First-principles data

Within GGA-PBEsol, Li2AgPSe4 (I-42m) is found to have an average high-frequency dielectric constant of 7.200, a strong-absorption onset (α = 10 μm⁻¹) of 1.828 eV, a reflectance (589 nm) of 31.71 %, an optical constant n at 589 nm of 3.122, an imaginary part of the refractive index at 589 nm of 1.138 and an optical constant n at 193 nm of 2.608.

Within GGA-PBEsol, Ba$_6$Au$_3$Sb$_2$As (Immm) (remark: doubtful) is found to have an average high-frequency dielectric constant of 21.36 and a mean long-wavelength refractive index of 4.621.

MgHg$_2$Te$_3$ (Imm2) was studied in HLE16 (remark: doubtful), where its average high-frequency dielectric constant equals 8.176 and its mean long-wavelength refractive index equals 2.859.

Within GGA-PBEsol, Ta2NbSbO10 (Pm) is found to have an average high-frequency dielectric constant of 4.136 and a mean long-wavelength refractive index of 2.034.

Rb$_5$CuBiSb (R3m) was studied in GGA-PBEsol (remark: doubtful), where its average high-frequency dielectric constant equals 7.391 and its mean long-wavelength refractive index equals 2.719.

Pb$_2$CdSe$_2$Te (P$\bar{3}$m1) was studied in GGA-PBEsol (remark: doubtful), where its average high-frequency dielectric constant equals 21.46 and its mean long-wavelength refractive index equals 4.633.

Within GGA-PBEsol, ordered Mg$_{0.5}$Cd$_{0.5}$Se$_{0.25}$Te$_{0.75}$ (Amm2) (remark: doubtful) is found to have an average high-frequency dielectric constant of 6.828 and a mean long-wavelength refractive index of 2.613.

Within HLE16, BaSr2CaSb2O (I4mm) is found to have an average high-frequency dielectric constant of 7.189 and a mean long-wavelength refractive index of 2.681.

Within r2SCAN+D3(BJ)-ATM, ScAl$_3$As$_4$S$_{16}$ (I$\bar{4}$) is found to have an average high-frequency dielectric constant of 5.232 and a mean long-wavelength refractive index of 2.287.

Within GGA-PBEsol, ordered InTe$_{0.5}$S$_{2.5}$ (P1) is found to have an average high-frequency dielectric constant of 7.107 and a mean long-wavelength refractive index of 2.666.

Cs$_2$NH$_5$ (Cm) was studied in GGA-PBEsol, where its average high-frequency dielectric constant equals 2.961 and its mean long-wavelength refractive index equals 1.721.

Within GGA-PBEsol, K$_2$TlVSe$_4$ (I$\bar{4}$2m) (remark: doubtful) is found to have an average high-frequency dielectric constant of 6.845 and a mean long-wavelength refractive index of 2.616.

Within r²SCAN, lanarkite (Pb$_2$SO$_5$) is found to have an average high-frequency dielectric constant of 3.808 and a mean long-wavelength refractive index of 1.951. As measured, it has a refractive index of 2.007 (lanarkite, at 589 nm).

Within GGA-PBEsol, Sr$_2$PdTeO$_6$ (C2/m) is found to have an average high-frequency dielectric constant of 5.064 and a mean long-wavelength refractive index of 2.250.

Within GGA-PBEsol, Na$_4$InRh$_3$Se$_8$ (R$\bar{3}$m) (remark: doubtful) is found to have an average high-frequency dielectric constant of 12.32 and a mean long-wavelength refractive index of 3.510.

Within r2SCAN+D3(BJ), Bi$_3$SbSe$_4$Cl$_4$ (Cm) is found to have an average high-frequency dielectric constant of 6.605 and a mean long-wavelength refractive index of 2.570.

Within GGA-PBEsol, MgCu$_2$SiSe$_4$ (I$\bar{4}$2m) (remark: doubtful) is found to have an average high-frequency dielectric constant of 8.648 and a mean long-wavelength refractive index of 2.941.

Within GGA-PBEsol, K$_2$TeI$_3$Br (Fmm2) is found to have an average high-frequency dielectric constant of 4.382 and a mean long-wavelength refractive index of 2.093.

Within GAM, Zr$_2$N$_2$O (I4/mmm) is found to have an average high-frequency dielectric constant of 5.825, a mean long-wavelength refractive index of 2.414 and a birefringence (n$_e$ − n$_o$) of -0.446.

Within r²SCAN, ordered Sn$_{0.4}$Ge$_{0.6}$Te (R3m) (remark: doubtful) is found to have an average high-frequency dielectric constant of 38.57 and a mean long-wavelength refractive index of 6.210.

Within GGA-PBEsol, NaCu$_3$ZrTeSeS$_2$ (Cm) is found to have an average high-frequency dielectric constant of 7.390 and a mean long-wavelength refractive index of 2.719.

Within GGA-PBEsol, NaBa$_2$Sr$_2$Ta$_3$O$_{12}$ (Fmmm) is found to have an average high-frequency dielectric constant of 4.709 and a mean long-wavelength refractive index of 2.170.

Al6N4AsP (Cm) was studied in GGA-PBEsol, where its average high-frequency dielectric constant equals 7.294 and its mean long-wavelength refractive index equals 2.701.

MgPbS2 (R-3m) was studied in N12, where its average high-frequency dielectric constant equals 8.325 and its mean long-wavelength refractive index equals 2.885.

Ba$_2$Sr$_2$P$_2$O (I4/mmm) was studied in SG4 (remark: doubtful), where its average high-frequency dielectric constant equals 9.631 and its mean long-wavelength refractive index equals 3.103.

BeCu2SiTe4 (I-42m) was studied in r2SCAN+D3(BJ)-ATM (remark: doubtful), where its average high-frequency dielectric constant equals 10.68 and its mean long-wavelength refractive index equals 3.268.

Within GGA-PBEsol, AgSnCl$_3$ (R$\bar{3}$) (remark: doubtful) is found to have an average high-frequency dielectric constant of 4.890 and a mean long-wavelength refractive index of 2.211.

Within GGA-PBEsol, ordered Ba$_{0.5}$Sr$_{0.5}$Hf$_{0.5}$Zr$_{0.5}$O$_3$ (F$\bar{4}$3m) is found to have an average high-frequency dielectric constant of 4.683, a mean long-wavelength refractive index of 2.164 and a birefringence (n$_e$ − n$_o$) of 0.000.

CsNa$_2$TaSe$_2$S$_2$ (Fmm2) was studied in GGA-PBEsol, where its average high-frequency dielectric constant equals 4.344 and its mean long-wavelength refractive index equals 2.084.

Au$_3$TaSe$_2$S$_2$ (Cmm2) was studied in GGA-PBEsol (remark: doubtful), where its average high-frequency dielectric constant equals 8.080 and its mean long-wavelength refractive index equals 2.843.

Within SG4, ordered RbCl$_{0.8}$I$_{0.2}$ (I4/mmm) is found to have an average high-frequency dielectric constant of 2.414, a mean long-wavelength refractive index of 1.554 and a birefringence (n$_e$ − n$_o$) of -0.007.

Within GGA-PBEsol, Al3PAsSb (C222) (remark: doubtful) is found to have an average high-frequency dielectric constant of 10.13 and a mean long-wavelength refractive index of 3.183.